Calculations on a Si_3≡C• defect near the interface of SiO₂ on the polar faces of 4H-SiC (0.8 Å into the 4H-SiC from interface 2, the C face, (000-1), of 4H-SiC against SiO2, total charge 0, reaction: among the atoms of C• + HCl, a step that breaks Cl-H and forms Si-Cl and O-H) with RPBE (remark: one path at one site in one model; a more direct path may be much lower; not checked against measurements) yield an E_TS relative to neutral DB + HCl(g) of 2.52 eV.
With RPBE, we obtain for a Si dangling bond (backed by three N) near the interface of Si3N4 on the polar faces of Al0.25Ga0.75N (1.0 Å into the amorphous Si3N4 from interface 2, the N face, (000-1), of Al0.25Ga0.75N against Si3N4, total charge 0, reaction: among the atoms of Si• + HCl, a step that breaks N-Si and Si-H and forms N-H and Si-Cl) (remark: one path at one site in one model; a more direct path may be much lower; not checked against measurements) an E_TS relative to neutral DB + HCl(g) of 2.21 eV.
Calculations on a Si dangling bond (backed by two Si and one Ge, a model of the Pb1 centre) near the interface of SiO₂ on pseudomorphic Si₀.₇₅Ge₀.₂₅(001) with the in-plane lattice constant of Si (1.0 Å into the Si0.75Ge0.25 from interface 1, total charge 0, reaction: Si• + HCl → Si-Cl + H) with LC-ωPBE (remark: one path at one site in one model; a route with other bond changes is lower; not checked against measurements) yield an E_TS relative to neutral DB + HCl(g) of 2.07 eV.